Calculated properties

[r2SCAN meta-GGA] (101) Mg₄CuO₅ surface in I4/mmm, terminated by half a plane of Cu, with O beneath: outer atoms move out from slab middle (Cu) = -0.09 Å
[r2SCAN meta-GGA] (100) W₂As₃ surface in C2/m, As-terminated, with As, As and W beneath: outer atoms move out from slab middle (As) = 0.14 Å
[r2SCAN+U] (102̄) FeMnF₅ surface in C2/c, F-terminated, with MnFeF₃ beneath: outer atoms move out from slab middle (F) = -0.17 Å
[r2SCAN+rVV10] (001) Bi₃Co surface in P2₁/c, Bi-terminated, with Bi and CoBi beneath: outer atoms move out from slab middle (Bi) = -0.13 Å
[r2SCAN meta-GGA] (112) Ag₆GeO₈S surface in I4₁/amd, Ag-terminated, with O beneath: outer atoms move out from slab middle (Ag) = -0.49 Å
[r2SCAN+U] Sr(VO)2(PO4)2 in Fdd2, (010) surface, ending in V over 2 O: outer atoms move out from slab middle (V) = -0.69 Å
[r2SCAN meta-GGA] (101̄1) Sn₂Au₇Rb₄ surface in R3̄m, terminated by half a plane of Au, with RbAu beneath: outer atoms move out from slab middle (Au) = -0.57 Å
[r2SCAN+rVV10] (100) GeTaS₃ surface in Pnma, Ge-terminated, with S beneath: outer atoms move out from slab middle (Ge) = 0.04 Å
[r2SCAN meta-GGA] (201̄) Mn₂Y₂B₂C surface in C2/m, terminated by half a plane of C, with Y beneath: outer atoms move out from slab middle (C) = -0.31 Å
[r2SCAN meta-GGA] (102) CdSiN₂ surface in I4̄2d, N-terminated, with Cd₂Si₂N₂ beneath: outer atoms move out from slab middle (N) = 0.08 Å
[r2SCAN meta-GGA] copper(II) iodate (Cu(IO₃)₂) in P2₁, (101̄) face, terminated by O (out of IO), with O, I (out of IO) and IO beneath: outer atoms move out from slab middle (O) = -0.98 Å
[r2SCAN+U] (101̄4) MoGaF₆ surface in R3̄, F-terminated, with F and GaMoF₂ beneath: outer atoms move out from slab middle (F) = 0.07 Å
[r2SCAN meta-GGA] (101) FeZrP surface in Pnma, ZrP-terminated, with Zr beneath: outer atoms move out from slab middle (Zr) = -0.12 Å, outer atoms move out from slab middle (P) = 0.06 Å
[r2SCAN meta-GGA] (021) Zn₃Sc₂ surface in Cmcm, Zn-terminated, with Sc beneath: outer atoms move out from slab middle (Zn) = -0.16 Å
[r2SCAN meta-GGA] (100) ZnRu₆Si₅ surface in Immm, ZnRu6Si5-terminated, with ZnRu6Si5 beneath: outer atoms move out from slab middle (Ru) = -0.06 Å, outer atoms move out from slab middle (Zn) = 0.27 Å, outer atoms move out from slab middle (Si) = -0.03 Å
[r2SCAN meta-GGA] (0001) GaCu₂RuSc₄ surface in R3̄m, terminated by half a plane of Ga, with Sc beneath: outer atoms move out from slab middle (Ga) = -0.27 Å